First-principles data

Calculations on the (101) face of orthorhombic ScCoSi (No. 62) with RPBE yield an adsorption energy of whole N2 in RPBE of -0.95 eV.
Calculations on the (021) face of orthorhombic Rb4P3 (No. 63) with RPBE yield an adsorption energy of whole N2 in RPBE of -0.20 eV.
With RPBE, we obtain for the (010) face of orthorhombic La2Si3 (No. 63) an adsorption energy of whole N2 in RPBE of -0.39 eV.
With RPBE, we obtain for the (101) surface of NdNiAl (Pnma) an adsorption energy of whole N2 in RPBE of -0.69 eV.
Calculations on the (10-10) face of hexagonal Laves phase MgCo2 with RPBE yield an adsorption energy of whole N2 in RPBE of -0.50 eV.
Calculations on the (101) face of orthorhombic ScCoGa (No. 62) with RPBE yield an adsorption energy of whole N2 in RPBE of -0.98 eV.
With RPBE, we obtain for the (010) face of orthorhombic La2NiCu2 (No. 63) an adsorption energy of whole N2 in RPBE of -0.60 eV.
With RPBE, we obtain for the (101) face of orthorhombic Re2P (No. 62) an adsorption energy of whole N2 in RPBE of -0.48 eV.